DFT results

r2SCAN gives SrCa3Ag3Pd in Pmm2 a density of 5.229 g/cm³, a mean distance to the nearest neighbour of 3.144 Å, a lattice constant a of 5.216 Å, a lattice constant b of 5.255 Å, a lattice constant c of 7.390 Å and a mean distance from Pd to its 14 nearest neighbours of 3.402 Å.

HSE06 predicts that the (010) surface of TiVO4 in P21/m (9.2 Å film) has a largest spin moment on one atom of 0.796 μB.

HSE06 predicts that the NaHS(11-20) surface in R3m, #160 (15.5 Å film) has a calculated smallest direct gap of 4.221 eV.

BEEF-vdW gives Sc2Ru3Co in R-3m, #166 a density of states within about 0.4 eV of the Fermi level of 1.060 states/eV per atom, a spin polarisation near the Fermi level of -18.50 % and a largest spin moment on one atom of 0.836 μB.

SCAN+rVV10 predicts that neutral Ag on the Rh site in Rh2AgSe4 in I41/amd, #141 (28-atom cell, from the pure elements) (remark: doubtful: it includes the strain energy of another functional's geometry) has a defect formation energy of 1.78 eV.

HSE12 predicts that the (100) surface of Y2Au2Bi in P4/mbm (3.9 Å film) has a work function of 4.05 eV.

r2SCAN+rVV10 predicts that the Ti2V2Mn(110) surface in I4/mmm, #139 (4.3 Å film) (remark: doubtful) has a net moment of 0.41 μB/atom.

r2SCAN+SOC predicts that neutral interstitial Xe in RbNaCuAs in P21/m, #11 (32-atom cell, from the pure elements) (remark: doubtful: it includes the strain energy of another functional's geometry) has a defect formation energy of 2.09 eV.